First-principles data

Task: estimate the r2SCAN+rVV10//rev-vdW-DF2 result for *TiI₄ + *SiH₃ → *TiI₃ + *SiH₃I on the mixed Si/Ti-terminated Ti₅Si₃(0001) surface (remark: the same calculation in rev-vdW-DF2 missed its lab check; run without spin, with rev-vdW-DF2's change with spin added; the program warned about an electronic state).
Answer: Ea relative to separately adsorbed reactants 1.14 eV

Task: estimate the RPBE//rev-vdW-DF2 result for Al(CH₃) + H → Al + CH₄ (all species adsorbed on Ru(101̄1)) (remark: a lower path, on which other bonds change too, may exist).
Answer: Ea relative to separately adsorbed reactants 1.81 eV